Calculations on AlH(iPr-amd) adsorbed on Al/Co-terminated CoAl(110) (iPr-amd: N,N'-diisopropylacetamidinate) with RPBE//rev-vdW-DF2 (remark: the same calculation in rev-vdW-DF2 missed its lab check) yield a formation energy ΔE$_f$ with respect to solid aluminum and gaseous CH$_4$, NH$_3$ and H$_2$ of 5.94 eV. Calculations on an N vacancy near the interface of Si3N4 on Si(001) (3.2 Å into the amorphous Si3N4 from interface 1, at a site bonded to 3 Si, Fermi level at the VBM of Si, against N2 molecules) with HISS (remark: one site in one model; not checked against measurements) yield an E$_f$ (q = +1) of 2.57 eV and an E$_f$ (q = 0) of 3.40 eV. Calculations on CHCCCHCHC/NiSi(111) with mixed Ni/Si termination with RPBE//rev-vdW-DF2 (remark: the same calculation in rev-vdW-DF2 missed its lab check) yield a formation energy referenced to gas-phase CH$_4$ and H$_2$ of 9.73 eV. With optB88-vdW//rev-vdW-DF2, we obtain for CC(CF3)O adsorbed on Rh(111) (remark: the same calculation in rev-vdW-DF2 missed its lab check) a formation energy with CH$_4$(g), H$_2$O(g), HF(g) and H$_2$(g) as reference species of 5.03 eV. With RPBE//rev-vdW-DF2, we obtain for the Ru(c-CH$_2$CHCHCHCHCH)(CO)$_3$ adsorbate on the (10$\bar{1}$1) facet of Ru (remark: the same calculation in rev-vdW-DF2 missed its lab check; some starts fell apart, so it may be short-lived) a formation energy ΔE$_f$ with respect to solid ruthenium and gaseous CH$_4$, H$_2$O and H$_2$ of 11.58 eV. Calculations on C2 adsorbed on Si/Ti-terminated C54-TiSi2(131) (axes a < b < c) with rev-vdW-DF2 (remark: this method missed its lab check) yield a formation energy referenced to gas-phase CH$_4$ and H$_2$ of 2.83 eV. With HISS, we obtain for an O vacancy near the interface of SiO2 on Si0.75Ge0.25(110) strained to Si (3.4 Å into the amorphous SiO2 from interface 2, at a site bonded to 2 Si, Fermi level at the VBM of Si0.75Ge0.25, against O2 molecules) (remark: one site in one model; probably a metastable form; not checked against measurements) an E$_f$ (q = +1) of 6.69 eV. Calculations on Mo(CH3C(CH2)(CH3)N)((CH3)3CN)Cl2 adsorbed on Mo(110) with r2SCAN+rVV10//rev-vdW-DF2 (remark: the same calculation in rev-vdW-DF2 missed its lab check) yield a formation energy relative to Mo(s), CH$_4$(g), NH$_3$(g), HCl(g) and H$_2$(g) of 0.01 eV. With HSE06, we obtain for F on O's site in amorphous InGaZnO4 (cooled at 270 K/ps) (mean over 3 sites with 2 In + 1 Ga around the defect's anion, Fermi level at the conduction band minimum, against ½F2 and ½O2) (remark: a learned potential made the glass; not checked against measurements) an E$_f$ (q = +1) of -0.56 eV. With RPBE//rev-vdW-DF2, we obtain for SiHI2 adsorbed on Si-terminated TiSi(210) (axes b < c < a) (remark: the same calculation in rev-vdW-DF2 missed its lab check; a bond is so stretched that an adsorbate may be little more than its pieces; some starts fell apart, so it may be short-lived) a formation energy E$_f$ with respect to gaseous HI, SiH$_4$ and H$_2$ of -2.05 eV. With HSE06, we obtain for an O vacancy near the interface of SiO2 on Si(111) (2.5 Å into the amorphous SiO2 from interface 2, at a site bonded to 2 Si, Fermi level at the VBM of Si, against O2 molecules) (remark: one site in one model; a lower state of another sort isn't counted; not checked against measurements) an E$_f$ (q = +1) of 7.46 eV. With rev-vdW-DF2, we obtain for SiI2CH2CHCH2 adsorbed on Ni-terminated δ-Ni2Si(100) (axes b < a < c) (remark: this method missed its lab check) a formation energy with CH$_4$(g), SiH$_4$(g), HI(g) and H$_2$(g) as reference species of -1.96 eV. With r2SCAN+rVV10//rev-vdW-DF2, we obtain for MoF$_2$* on the Mo/N-terminated β-Mo$_2$N(001) surface (remark: the same calculation in rev-vdW-DF2 missed its lab check) an E$_{form}$ (ref. Mo(s), HF(g), H$_2$(g)) of -2.09 eV. With RPBE//rev-vdW-DF2, we obtain for CHCHCHCHCC adsorbed on Si-terminated tetragonal WSi2(112) (remark: the same calculation in rev-vdW-DF2 missed its lab check; the surface itself rearranges) a formation energy referenced to gas-phase CH$_4$ and H$_2$ of 8.74 eV. Calculations on oxygen vacancy near the a-Al$_2$O$_3$/a-SiO$_2$ interface (2-coordinated site (all Si) in a-SiO$_2$, 1.7 Å away from interface 1, E$_F$ at the top of the a-Al$_2$O$_3$ valence band, μ set by molecular O$_2$) with r2SCAN (remark: one site in one model; not converged with the cell's size; not checked against measurements) yield an E$_f$ (q = +2) of 1.51 eV. Calculations on CHCHCHCCO adsorbed on Cu(111) with optB88-vdW//rev-vdW-DF2 (remark: the same calculation in rev-vdW-DF2 missed its lab check) yield a formation energy E$_f$ with respect to gaseous CH$_4$, H$_2$O and H$_2$ of 7.97 eV.